HfTi3Ge4 (Pmmm) by PBEsol => density of electronic states g(E) within roughly 0.4 eV on either side of the Fermi level 0.592 states/eV per atom
SrPtH4 (Immm), (001) surface, 3.5 Å film by PBEsol => calculated electronic band gap 1.62 eV
tetragonal Sr$_{2}$Pd$_{4}$SnSb$_{3}$ (P-4m2, No. 115), neutral interstitial oxygen ($\mathrm{O_{i}}$), 30-atom cell, μ$_{i}$ = μ$_{i}$(pure element) by MS-B86bl (remark: doubtful: it includes the strain energy of another functional's geometry) => formation enthalpy -1.58 eV
Re3SnS4Te4 (R3m) by OFR2 => density of electronic states g(E) within roughly 0.4 eV on either side of the Fermi level 0.422 states/eV per atom
monoclinic In$_{3}$Ga$_{3}$AsP$_{5}$ (Pm, No. 6) by HSE06 => Voigt–Reuss–Hill shear modulus 32.52 GPa, Hill-averaged Young's modulus 84.28 GPa, mixing enthalpy with respect to Cmmm InGaP$_{2}$ and Cmmm InGaAs$_{2}$ 2.060 meV atom⁻¹, Poisson's ratio (Voigt–Reuss–Hill average) 0.296, Vickers hardness (empirical model) 4.911 GPa, longitudinal wave velocity of the polycrystalline aggregate 5.043 km s⁻¹
rhombohedral Y$_{5}$P$_{4}$Sb(11-20) slab (R-3m, No. 166), 6.0 Å thick film by PBEsol => electron work function 3.87 eV
SrTiF5 (C2/c), Zr substituting for Ti, 1 in 4 by HSE06 (remark: doubtful: the run may have ended in a false, metastable or unconverged electronic or spin state) => calculated energy gap between occupied and unoccupied states 0.046 eV
monoclinic GaTaO$_{4}$(100) slab (C2/m, No. 12), 18.0 Å thick film by HSE06 => ionisation energy 5.62 eV
HfSn$_{4}$SSe$_{9}$, aluminum-for-tin substitution ($\mathrm{Al_{Sn}}$) (site 2 of 4) in a sheet, doped with 25% aluminum by r2SCAN => electron work function 6.36 eV
tetragonal Zr$_{3}$TiN$_{4}$ (I4/mmm, No. 139), neutral zirconium monovacancy ($\mathrm{V_{Zr}}$) (site 1 of 2), 32 atoms per supercell by r2SCAN => density of electronic states g(E) within roughly 0.4 eV on either side of the Fermi level 0.336 states/eV per atom
Ni4ZnAl3 (P4/mmm), Ga substituting for Al (site 1 of 2), 1 in 12 by HSE06 => density of electronic states g(E) within roughly 0.4 eV on either side of the Fermi level 0.318 states/eV per atom
monoclinic MnCoP$_{6}$ (C2/m, No. 12), neutral phosphorus self-interstitial ($\mathrm{P_{i}}$), 32 atoms per supercell by r2SCAN => density of electronic states g(E) within roughly 0.4 eV on either side of the Fermi level 0.214 states/eV per atom, spin polarization around the Fermi energy -67.60 %, total spin magnetic moment of the cell 4.847 μB, largest on-site spin moment 2.498 μB
orthorhombic Sc$_{4}$InS$_{2}$ (Cmcm, No. 63), neutral indium monovacancy ($\mathrm{V_{In}}$), 28 atoms per supercell by r2SCAN => avg. 1NN radial relaxation around the defect (+ outward, − inward) -0.175 angstrom, maximum atomic displacement in the host lattice 0.356 angstrom
thortveitite-type Sc$_{2}$Si$_{2}$O$_{7}$, ruthenium-for-silicon substitution ($\mathrm{Ru_{Si}}$), 1 out of 8 by SevenNet-0 (machine-learned potential) => substitutional energy 7.13 eV
monoclinic Ca$_{2}$C$_{2}$At(010) slab (C2/c, No. 15), 4.2 Å thick film by PET-MAD-S 1.6 (machine-learned potential) => surface energy 0.56 J/m^2
tetragonal Hf$_{2}$IrCo$_{2}$(101) slab (P4/mbm, No. 127), 9.1 Å thick film by LDA (remark: doubtful: it includes the strain energy of another functional's geometry) => surface energy 2.65 J/m^2
cubic MnAl (Pm-3m, No. 221), cobalt-for-manganese substitution ($\mathrm{Co_{Mn}}$), 1 out of 16 by HSE06 => density of electronic states g(E) within roughly 0.4 eV on either side of the Fermi level 0.312 states/eV per atom, spin polarization around the Fermi energy -47.89 %, total spin magnetic moment of the cell 55.86 μB, largest on-site spin moment 3.938 μB
monoclinic LiFeAl$_{2}$O$_{6}$(010) slab (C2/m, No. 12), 16.8 Å thick film by HSE06 (remark: not the ground state) => average distance from each atom to its closest neighbor 1.855 angstrom, slab thickness between the outermost nuclei 15.30 angstrom, smallest interatomic separation 1.757 angstrom
monoclinic MgZnSe$_{2}$ (Cm, No. 8), neutral magnesium monovacancy ($\mathrm{V_{Mg}}$) (site 2 of 2), biaxially strained by +0.8% in the (10-10) plane ({211} in cubic notation), cell of 32 atoms by LAK => calculated max. energy gap near E$_{F}$ 2.581 eV, calculated energy gap between occupied and unoccupied states 0.000 eV
LuYO$_{4}$, (010)-oriented slab, thickness t ≈ 7 Å (ordered-cell indices), Dy substitution at the outermost Lu sites by PBEsol => electron affinity 2.96 eV
triclinic NbSe$_{2}$Cl$_{2}$ (P-1, No. 2), nanosheet, 1 layer thick by HSE06+D3 => calculated electronic band gap 2.17 eV
orthorhombic Y$_{2}$PdCuAl$_{4}$ (Amm2, No. 38) by HSE06 (remark: doubtful: it includes the strain energy of another functional's geometry) => E$_{f}$ -0.73 eV/atom
tetragonal TiNbCo$_{4}$Al$_{2}$ (P-4m2, No. 115) by vdW-DF-cx => density of electronic states g(E) within roughly 0.4 eV on either side of the Fermi level 0.862 states/eV per atom
hexagonal ZrTiB$_{4}$(11-20) slab (P6/mmm, No. 191), 4.6 Å thick film by PBEsol => surface energy 3.89 J/m^2
BaSrCl4 (R-3m), (11-20) surface, 10.0 Å film by BLYP (remark: doubtful: it includes the strain energy of another functional's geometry) => surface energy 0.18 J/m^2
orthorhombic Zr$_{4}$InN$_{2}$ (Cmcm, No. 63), neutral zirconium monovacancy ($\mathrm{V_{Zr}}$) (3-fold site), 28-atom cell, μ$_{i}$ = μ$_{i}$(pure element) by PET-OMat-S (machine-learned potential) => formation enthalpy 2.04 eV
monoclinic In$_{3}$Al$_{2}$P$_{2}$N$_{2}$As (Pm, No. 6) by HSE06 => calculated electronic band gap 0.00 eV
Sn2MnTe4 (C2/m), (100) surface, 13.5 Å film by PBEsol+DMFT => largest long-lived d-shell local moment in the paramagnetic state 3.763 μB, largest unscreened (instantaneous) d-shell local moment 3.883 μB
monoclinic CaC$_{2}$N$_{2}$S$_{2}$ (C2/c, No. 15), yttrium-for-calcium substitution ($\mathrm{Y_{Ca}}$), doped with 25% yttrium by BEEF-vdW (remark: doubtful) => total spin magnetic moment of the cell 0.999 μB
tetragonal Zr$_{2}$InAl (P4/mmm, No. 123), neutral aluminum monovacancy ($\mathrm{V_{Al}}$), 32-atom cell, μ$_{i}$ = μ$_{i}$(pure element) by HSE06 (remark: doubtful: it includes the strain energy of another functional's geometry) => formation enthalpy 3.18 eV
orthorhombic CaIrIn$_{2}$(010) slab (Cmcm, No. 63), 10.4 Å thick film by HSE06 => calculated electronic band gap 0.00 eV
tetragonal CdZnSn$_{2}$As$_{4}$ (I-4, No. 82), neutral tin-on-arsenic antisite ($\mathrm{Sn_{As}}$), 40 atoms per supercell by r2SCAN => calculated energy gap between occupied and unoccupied states 0.000 eV